First-principles data

At the harmonic transition-state theory on rev-vdW-DF2 level, the conversion of adsorbed CH3N(C)CH2CNCH3 and adsorbed oxygen into adsorbed CH3N(C)CH2CNCH2 and adsorbed OH on Ni(111) (remark: this method missed its lab check on barriers) shows a lg(kf/s⁻¹) at 200 °C, site-normalised, unit coverages of 1.5, a lg(kf/s⁻¹) at 300 °C, site-normalised, unit coverages of 3.5, a lg(kf/s⁻¹) at 400 °C, site-normalised, unit coverages of 4.9 and a log10 of the site-normalized backward rate constant in s⁻¹ at unit coverages, 300 °C of 8.8. At the harmonic transition-state theory on RPBE//rev-vdW-DF2 level, the dissociation of Ta(NH)Br4* into TaNBr4* and H* on N-terminated ε-TaN(10-11) shows a log10 k_fwd (s⁻¹) at 200 °C of 4.2, a log10 k_fwd (s⁻¹) at 300 °C of 5.8, a log10 k_fwd (s⁻¹) at 400 °C of 6.9 and a log10 of the site-normalized backward rate constant in s⁻¹ at unit coverages, 300 °C of -2.9. According to harmonic transition-state theory on rev-vdW-DF2, H transfer from adsorbed CpH to the Al-terminated Al3Ta(110) surface to leave adsorbed Cp (remark: this method missed its lab check on barriers) has a log10 k_fwd (s⁻¹) at 200 °C of 9.0, a log10 k_fwd (s⁻¹) at 300 °C of 9.8, a log10 k_fwd (s⁻¹) at 400 °C of 10.4 and a log10 γ at 300 °C, γ = reaction probability per gas-surface collision of -0.3. At the harmonic transition-state theory on r2SCAN+rVV10//rev-vdW-DF2 level, CHCHCHO(ads) → CHCHCH(ads) + O(ads) on the Cu(111) surface (remark: the same calculation in rev-vdW-DF2 missed its lab check on barriers) shows a log10 k_fwd (s⁻¹) at 200 °C of -2.2, a log10 k_fwd (s⁻¹) at 300 °C of 0.4, a log10 k_fwd (s⁻¹) at 400 °C of 2.2 and a log10 of the site-normalized backward rate constant in s⁻¹ at unit coverages, 300 °C of 3.4. According to harmonic transition-state theory on r2SCAN+rVV10//rev-vdW-DF2, the reaction MoO2(acac)2* + O* → MoO2(CH3C(O)CHC(CH2)O)(acac)* + OH* on Mo(111) (acac: acetylacetonate) (remark: the same calculation in rev-vdW-DF2 missed its lab check on barriers) has a lg(kf/s⁻¹) at 200 °C, site-normalised, unit coverages of 6.4, a lg(kf/s⁻¹) at 300 °C, site-normalised, unit coverages of 7.5, a lg(kf/s⁻¹) at 400 °C, site-normalised, unit coverages of 8.2 and a log10 of the site-normalized backward rate constant in s⁻¹ at unit coverages, 300 °C of 0.3. At the harmonic transition-state theory on RPBE//rev-vdW-DF2 level, the reaction CH3CH* → CH3* + CH* on Al-terminated γ-TiAl(110) shows a log10 k_fwd (s⁻¹) at 200 °C of -0.6, a log10 k_fwd (s⁻¹) at 300 °C of 1.9, a log10 k_fwd (s⁻¹) at 400 °C of 3.6 and a log10 of the site-normalized backward rate constant in s⁻¹ at unit coverages, 300 °C of -1.7. At the harmonic transition-state theory on RPBE//rev-vdW-DF2 level, the reaction CH3NH2* → CH2NH2* + H* on Ir(111) shows a log10 k_fwd (s⁻¹) at 200 °C of 2.3, a log10 k_fwd (s⁻¹) at 300 °C of 4.1, a log10 k_fwd (s⁻¹) at 400 °C of 5.4, a log10 of the site-normalized backward rate constant in s⁻¹ at unit coverages, 300 °C of 4.1 and a log10 γ at 300 °C, γ = reaction probability per gas-surface collision of -7.1. According to harmonic transition-state theory on rev-vdW-DF2, CH3CC(ads) → CH2CC(ads) + H(ads) on the Ru(10-15) surface (remark: this method missed its lab check on barriers) has a log10 k_fwd (s⁻¹) at 200 °C of 9.5, a log10 k_fwd (s⁻¹) at 300 °C of 10.0, a log10 k_fwd (s⁻¹) at 400 °C of 10.3 and a log10 of the site-normalized backward rate constant in s⁻¹ at unit coverages, 300 °C of 7.5. At the harmonic transition-state theory on RPBE//rev-vdW-DF2 level, the conversion of adsorbed CH3CH(CH)NC(CH3)O and adsorbed oxygen into adsorbed CH3CH(C)NC(CH3)O and adsorbed OH on Co(0001) shows a lg(kf/s⁻¹) at 200 °C, site-normalised, unit coverages of 0.7, a lg(kf/s⁻¹) at 300 °C, site-normalised, unit coverages of 3.0, a lg(kf/s⁻¹) at 400 °C, site-normalised, unit coverages of 4.5 and a log10 of the site-normalized backward rate constant in s⁻¹ at unit coverages, 300 °C of 3.9. At the harmonic transition-state theory on rev-vdW-DF2 level, bond scission in Mo(NH)(PF3)* to give Mo(NH)* and PF3* on a β-Mo2N(001) slab terminated by Mo and N atoms (remark: this method missed its lab check on barriers; an earlier saddle may be higher; no saddle was found on the path; further bonds break past the saddle) shows a log10 k_fwd (s⁻¹) at 200 °C of 6.7, a log10 k_fwd (s⁻¹) at 300 °C of 8.0 and a log10 k_fwd (s⁻¹) at 400 °C of 8.9. According to harmonic transition-state theory on r2SCAN+rVV10//rev-vdW-DF2, the reaction Al(C2H5)3I* → Al(C2H5)2I* + C2H5* on Al-terminated Al3Ti(110) (remark: the same calculation in rev-vdW-DF2 missed its lab check on barriers; the saddle is mainly another motion than the bond's breaking) has a log10 k_fwd (s⁻¹) at 200 °C of 8.4, a log10 k_fwd (s⁻¹) at 300 °C of 9.2, a log10 k_fwd (s⁻¹) at 400 °C of 9.8 and a log10 of the site-normalized backward rate constant in s⁻¹ at unit coverages, 300 °C of 6.2. At the harmonic transition-state theory on r2SCAN+rVV10//rev-vdW-DF2 level, Co(CH2CHCH2)(CO)(a) → Co(CO)(a) + CH2CHCH2(a), CoSi(100), Co/Si termination (remark: the same calculation in rev-vdW-DF2 missed its lab check on barriers; the saddle has no imaginary mode on a rigid slab; the energy of spin polarization is rev-vdW-DF2's; may be too high, as its change with spin is borrowed; the slab's lower magnetic state isn't used) shows a log10 k_fwd (s⁻¹) at 200 °C of 0.6, a log10 k_fwd (s⁻¹) at 300 °C of 2.9 and a log10 k_fwd (s⁻¹) at 400 °C of 4.5.